Computed values

Compound & Space group & Theory & Mean plasma frequency [eV] \\
\hline
ZrCoNi4 & F-43m & r²SCAN, from the Fermi surface & 3.43 \\